Computed values

crystal; case; method; remark; intrinsic switching field from the maximum slope of the energy path, forward [MV/cm]; intrinsic coercive field from max. dE/dP along the path, backward switching [MV/cm]
polar orthorhombic (Pca21) Hf₀.₅Zr₀.₅O₂ with Gd on 12.5% of the cation sites and Nb on 12.5% of the cation sites; no applied stress, one quasirandom Hf₁₂Zr₁₂Gd₄Nb₄O₆₄ supercell, single-domain homogeneous reversal by way of the T phase (P4_2/nmc); r2SCAN; "the same calculation in r2SCAN+rVV10 missed its lab check; real films switch at far lower fields"; 5.9; 8.4
AlN in the wurtzite structure; (0001) film, -1% biaxial strain, homogeneous polarization switching via the h-BN-like structure; r2SCAN; "the same calculation in r2SCAN+rVV10 missed its lab check; real films switch at far lower fields"; 44.2; 43.9
Ti-doped polar orthorhombic HfO₂ (Pca2₁) with Ti on 18.8% of cation sites; zero stress, single Hf₂₆Ti₆O₆₄ SQS cell, homogeneous polarization switching with polar and spacer layers interchanged; LDA; "the same calculation in r2SCAN+rVV10 missed its lab check; real films switch at far lower fields"; 12.1; 14.2
wurtzite GaN; (0001) film at -2% biaxial strain, uniform polarization reversal through the layered hexagonal structure; PBEsol; "the same calculation in r2SCAN+rVV10 missed its lab check; real films switch at far lower fields"; 52.3; 52.4
polar orthorhombic (Pca21) HfO₂ with Al on 12.5% of the cation sites and Nb on 12.5% of the cation sites; zero stress, single Hf₂₄Al₄Nb₄O₆₄ SQS cell, homogeneous polarization switching with polar and spacer layers interchanged; LDA; "the same calculation in r2SCAN+rVV10 missed its lab check; real films switch at far lower fields"; 9.1; 9.4
Ce-doped polar orthorhombic Hf₀.₅Zr₀.₅O₂ (Pca2₁) with Ce on 6.25% of cation sites; (111) film with ε_xx = ε_yy = -2% in the film plane, one Hf₁₅Zr₁₅Ce₂O₆₄ SQS supercell, homogeneous reversal, former spacer layers carrying the polarization afterwards and former polar layers acting as spacers; PBEsol; "the same calculation in r2SCAN+rVV10 missed its lab check; real films switch at far lower fields"; 8.8; 8.2
magnesium- and silicon-codoped wurtzite AlN, with 12.5% and 12.5% of cation sites occupied, respectively; unstressed, one Al₃₆Mg₆Si₆N₄₈ SQS, uniform polarity inversion across the flat-layer hexagonal state; r²SCAN+rVV10; "this method missed its lab check; real films switch at far lower fields"; 31.8; 31.7
wurtzite Al₀.₇₅Sc₀.₂₅N in which Zn replaces 6.25% of the cations and 2.08% of the N sites are left vacant for charge compensation; unstressed, one Al₃₃Sc₁₂Zn₃N₄₇ SQS, uniform polarity inversion across the flat-layer hexagonal state; PBEsol; "the same calculation in r2SCAN+rVV10 missed its lab check; real films switch at far lower fields"; 13.4; 12.6
magnesium-doped wurtzite ZnO (33.3% of cation sites); unstressed, one Zn₃₂Mg₁₆O₄₈ SQS, uniform polarity inversion across the flat-layer hexagonal state; PBEsol; "the same calculation in r2SCAN+rVV10 missed its lab check; real films switch at far lower fields"; 12.6; 12.5
Hf₀.₅Zr₀.₅O₂, polar orthorhombic phase (Pca21); (001) film with ε_xx = ε_yy = 0% in the film plane, one Hf₁₆Zr₁₆O₆₄ SQS supercell, homogeneous reversal, former spacer layers carrying the polarization afterwards and former polar layers acting as spacers; r2SCAN; "the same calculation in r2SCAN+rVV10 missed its lab check; real films switch at far lower fields"; 14.1; 14.0
vacancy-compensated Ca-doped Pca2₁ HfO₂, Ca on 3.12% of cation sites and vacancies on 1.56% of O sites; (001) film with ε_xx = ε_yy = -1% in the film plane, one Hf₃₁CaO₆₃ SQS supercell, homogeneous reversal, former spacer layers carrying the polarization afterwards and former polar layers acting as spacers; LDA; "the same calculation in r2SCAN+rVV10 missed its lab check; real films switch at far lower fields"; 14.1; 14.0
HfO₂, polar orthorhombic phase (Pca21); (101) film at +1% in-plane biaxial strain, single-domain switching, cross-plane oxygen motion through Pbcm; r²SCAN+rVV10; "this method missed its lab check; real films switch at far lower fields"; 18.7; 18.7
polar o-phase of Hf₀.₅Zr₀.₅O₂ (space group Pca2_1) doped with Nb at 12.5% of cation sites and charge-balanced by vacancies on 3.12% of cation sites; zero stress, one Zr₁₄Hf₁₃Nb₄O₆₄ SQS supercell, coherent switching, oxygen moving across the cation planes, Pbcm pathway; LDA; "the same calculation in r2SCAN+rVV10 missed its lab check; real films switch at far lower fields"; 18.6; 19.2
wurtzite GaN:Si with 6.25% cation-site substitution and 2.08% of cation sites vacant for charge compensation; unstressed, one Ga₄₄Si₃N₄₈ SQS, uniform polarity inversion across the flat-layer hexagonal state; LDA; "the same calculation in r2SCAN+rVV10 missed its lab check; real films switch at far lower fields"; 40.3; 40.3
vacancy-compensated Mg-doped Pca2₁ ZrO₂, Mg on 3.12% of cation sites and vacancies on 1.56% of O sites; (111) film, +3% biaxial strain, Zr₃₁MgO₆₃ SQS cell, homogeneous polarization switching via Pbcm with O crossing the cation planes; LDA; "the same calculation in r2SCAN+rVV10 missed its lab check; the polar phase is strongly distorted; real films switch at far lower fields"; 15.9; 16.9
Pca2₁ Hf₀.₅Zr₀.₅O₂ with 6.25% Nb on cation sites and 3.12% N on anion sites; zero stress, one Hf₁₅Zr₁₅Nb₂O₆₂N₂ SQS supercell, coherent switching, oxygen moving across the cation planes, Pbcm pathway; PBEsol; "the same calculation in r2SCAN+rVV10 missed its lab check; real films switch at far lower fields"; 15.9; 15.6
vacancy-compensated Mg-doped Pca2₁ Hf₀.₅Zr₀.₅O₂, Mg on 3.12% of cation sites and vacancies on 1.56% of O sites; no applied stress, one quasirandom Zr₁₆Hf₁₅MgO₆₃ supercell, single-domain homogeneous reversal by way of the T phase (P4_2/nmc); LDA; "the same calculation in r2SCAN+rVV10 missed its lab check; real films switch at far lower fields"; 10.7; 9.8
vacancy-compensated Gd-doped Pca2₁ ZrO₂, Gd on 6.25% of cation sites and vacancies on 1.56% of O sites; (001) film, -2% biaxial strain, Zr₃₀Gd₂O₆₃ SQS cell, homogeneous polarization switching via Pbcm with O crossing the cation planes; r2SCAN; "the same calculation in r2SCAN+rVV10 missed its lab check; real films switch at far lower fields"; 16.3; 14.5
Hf₀.₅Zr₀.₅O₂ (polar orthorhombic, Pca2_1) co-doped with La on 6.25% and Y on 6.25% of cation sites, with charge-compensating vacancies on 3.12% of the O sublattice; zero stress, one Hf₁₄Zr₁₄La₂Y₂O₆₂ SQS supercell, coherent switching, oxygen moving across the cation planes, Pbcm pathway; r²SCAN+rVV10; "this method missed its lab check; real films switch at far lower fields"; 17.3; 30.4
wurtzite GaN with Mg on 25% of the cation sites and Ta on 12.5% of the cation sites; stress-free, one quasi-random Ga30Mg12Ta6N48 cell, uniform polarization reversal through the layered hexagonal structure; PBEsol; "the same calculation in r2SCAN+rVV10 missed its lab check; real films switch at far lower fields"; 20.8; 20.1
polar orthorhombic (Pca21) ZrO2 with Sn on 3.12% of the cation sites and uncompensated vacancies on 1.56% of the O sites; stress-free, one quasi-random Zr31SnO63 cell, uniform polarization reversal with the polar and spacer layers swapping roles; PBEsol; "the same calculation in r2SCAN+rVV10 missed its lab check; real films switch at far lower fields"; 9.6; 7.6
vacancy-compensated Y-doped Pca2₁ ZrO₂, Y on 6.25% of cation sites and vacancies on 1.56% of O sites; (001) film, +1% biaxial strain, Zr₃₀Y₂O₆₃ SQS cell, homogeneous polarization switching via Pbcm with O crossing the cation planes; LDA; "the same calculation in r2SCAN+rVV10 missed its lab check; real films switch at far lower fields"; 15.7; 14.8
polar orthorhombic (Pca21) ZrO2 with Ce on 6.25% of the cation sites; (001) film at -1% biaxial strain, one quasi-random Zr30Ce2O64 cell, uniform polarization reversal through the tetragonal structure; r2SCAN; "the same calculation in r2SCAN+rVV10 missed its lab check; real films switch at far lower fields"; 8.8; 8.4
ZrO₂, polar orthorhombic phase (Pca21); (001) film at +3% in-plane biaxial strain, single-domain switching, cross-plane oxygen motion through Pbcm; LDA; "the same calculation in r2SCAN+rVV10 missed its lab check; real films switch at far lower fields"; 12.7; 12.7
wurtzite ZnO:Ti with 2.08% cation-site substitution and 2.08% of cation sites vacant for charge compensation; unstressed, one Zn₄₆TiO₄₈ SQS, uniform polarity inversion across the flat-layer hexagonal state; LDA; "the same calculation in r2SCAN+rVV10 missed its lab check; real films switch at far lower fields"; 17.2; 17.2
vacancy-compensated Er-doped Pca2₁ Hf₀.₅Zr₀.₅O₂, Er on 12.5% of cation sites and vacancies on 3.12% of O sites; zero stress, one Hf₁₄Zr₁₄Er₄O₆₂ SQS supercell, coherent switching, oxygen moving across the cation planes, Pbcm pathway; r²SCAN+rVV10; "this method missed its lab check; real films switch at far lower fields"; 21.4; 29.3
polar orthorhombic (Pca21) HfO2 with Al on 12.5% of the cation sites and compensating vacancies on 3.12% of the O sites, with the dopants filling adjacent cation planes in turn, normal to the polar phase's a axis; stress-free, Hf28Al4O62 cell, uniform polarization reversal through the tetragonal structure; PBEsol; "the same calculation in r2SCAN+rVV10 missed its lab check; the tetragonal structure is distorted; real films switch at far lower fields"; 18.8; 34.1
vacancy-compensated Sc-doped Pca2₁ ZrO₂, Sc on 6.25% of cation sites and vacancies on 1.56% of O sites; +2% biaxially strained (111) film, disorder represented by a single Zr₃₀Sc₂O₆₃ SQS, concerted polarization flip along the tetragonal pathway; LDA; "the same calculation in r2SCAN+rVV10 missed its lab check; real films switch at far lower fields"; 5.9; 5.8
Pca21-phase ZrO₂ with germanium on 3.12% of its cation sites and charge-uncompensated vacancies on 1.56% of its O sites; zero stress, one Zr₃₁GeO₆₃ SQS supercell, coherent switching, oxygen moving across the cation planes, Pbcm pathway; PBEsol; "the same calculation in r2SCAN+rVV10 missed its lab check; real films switch at far lower fields"; 13.6; 13.6
Ti-doped polar orthorhombic ZrO₂ (Pca2₁) with Ti on 12.5% of cation sites; zero stress, single Zr₂₈Ti₄O₆₄ SQS cell, homogeneous polarization switching with polar and spacer layers interchanged; r²SCAN+rVV10; "this method missed its lab check; another path to the same state is lower; real films switch at far lower fields"; 9.1; 10.8
lanthanum-doped wurtzite Al₀.₈₃Sc₀.₁₇N (8.33% of cation sites); unstressed, one Al₃₆Sc₈La₄N₄₈ SQS, uniform polarity inversion across the flat-layer hexagonal state; r2SCAN; "the same calculation in r2SCAN+rVV10 missed its lab check; real films switch at far lower fields"; 25.9; 27.8
vacancy-compensated Be-doped Pca2₁ HfO₂, Be on 3.12% of cation sites and vacancies on 1.56% of O sites; zero stress, one Hf₃₁BeO₆₃ SQS supercell, coherent switching, oxygen moving across the cation planes, Pbcm pathway; PBEsol; "the same calculation in r2SCAN+rVV10 missed its lab check; real films switch at far lower fields"; 24.9; 17.5